{"compound": "MgTa2O6", "space_group": "P42/mnm", "system": "-1.6% uniaxial strain along [110]", "method": "DFT (r2SCAN)", "strain energy per atom [meV atom⁻¹]": 3.520, "uniaxial stress (tension positive) [GPa]": -6.251}
{"compound": "Be6S5O", "space_group": "P31m", "system": "biaxially strained by +1.6% in the (0001) plane", "method": "PBEsol+D3(BJ)", "strain energy per atom [meV atom⁻¹]": 5.231, "mean in-plane stress (negative in compression) [GPa]": 4.102}
{"compound": "scheelite-type scandium vanadate", "space_group": "I41/a", "system": "biaxially strained by -1.5% in the (001) plane", "method": "PET-OMat-S (machine-learned potential)", "strain energy per atom [meV atom⁻¹]": 4.847, "mean in-plane stress (negative in compression) [GPa]": -4.852}
{"compound": "BeCd3S4", "space_group": "P-43m", "system": "biaxially strained by -0.5% in the (001) plane", "method": "MACE-MPA-0+D3(BJ) (machine-learned potential)", "strain energy per atom [meV atom⁻¹]": 0.208, "mean in-plane stress (negative in compression) [GPa]": -0.307}
{"compound": "Sc3AsS2Se4", "space_group": "Cm", "system": "+0.75% uniaxial strain along [010]", "method": "MACE-MPA-0+D3(BJ) (machine-learned potential)", "strain energy per atom [meV atom⁻¹]": 0.360, "uniaxial stress (tension positive) [GPa]": 0.702}
{"compound": "ordered Mg0.25Hg0.75S0.5Te0.5", "space_group": "R3m", "system": "biaxially strained by -2% in the (0001) plane", "method": "PBEsol+D3(BJ)", "strain energy per atom [meV atom⁻¹]": 5.952, "mean in-plane stress (negative in compression) [GPa]": -1.631}
{"compound": "SrCaYAgSe4", "space_group": "P2/m", "system": "-1.6% biaxial strain in the (001) plane", "method": "MACE-MPA-0 (machine-learned potential)", "strain energy per atom [meV atom⁻¹]": 3.690, "mean in-plane stress (negative in compression) [GPa]": -1.395}
{"compound": "RbNa2SbO4", "space_group": "I-42m", "system": "biaxially strained by +2% in the (001) plane", "method": "MACE-MPA-0+D3(BJ) (machine-learned potential)", "strain energy per atom [meV atom⁻¹]": 3.494, "mean in-plane stress (negative in compression) [GPa]": 1.636}
{"compound": "chalcopyrite silver thiogallate", "system": "-1.5% uniaxial strain parallel to [001]", "method": "DFT (PBEsol)", "strain energy per atom [meV atom⁻¹]": 0.525, "uniaxial stress (tension positive) [GPa]": -0.525}
{"compound": "Tl2ZrF6", "space_group": "P-3m1", "system": "biaxially strained by +1% in the (0001) plane", "method": "SevenNet-l3i5 (machine-learned potential)", "strain energy per atom [meV atom⁻¹]": 0.445, "mean in-plane stress (negative in compression) [GPa]": 0.366}
{"compound": "α-tin monosulfide", "system": "biaxially strained by -1.5% in the (001) plane", "method": "DFT (PBEsol)", "strain energy per atom [meV atom⁻¹]": 1.940, "mean in-plane stress (negative in compression) [GPa]": -0.879}
{"compound": "Ba3SrTa2O9", "space_group": "P-3m1", "system": "+2.4% biaxial strain in the (10-10) plane", "method": "DFT (PBEsol)", "strain energy per atom [meV atom⁻¹]": 9.162, "mean in-plane stress (negative in compression) [GPa]": 3.837}
{"compound": "CaV2O6 (calcium metavanadate)", "space_group": "C2/m", "system": "+1% uniaxial deformation along [001], cell otherwise fixed", "method": "vdW-DF2", "strain energy per atom [meV atom⁻¹]": 0.198, "uniaxial stress (tension positive) [GPa]": 0.897}
{"compound": "In3BN3P", "space_group": "P3m1", "system": "biaxially strained by -1% in the (11-20) plane", "method": "DFT (r2SCAN)", "strain energy per atom [meV atom⁻¹]": 2.593, "mean in-plane stress (negative in compression) [GPa]": -2.857}
{"compound": "Cu3PSe4", "space_group": "P-43m", "system": "+1% biaxial strain in the (001) plane, other dimensions held", "method": "SevenNet-l3i5 (machine-learned potential)", "strain energy per atom [meV atom⁻¹]": 1.747, "mean in-plane stress (negative in compression) [GPa]": 1.307}
{"compound": "CuPt-ordered Ga2AsSb", "space_group": "R3m", "system": "+1.5% biaxial strain in the (0001) plane", "method": "PET-MAD-S 1.6 (machine-learned potential)", "strain energy per atom [meV atom⁻¹]": 4.401, "mean in-plane stress (negative in compression) [GPa]": 1.779}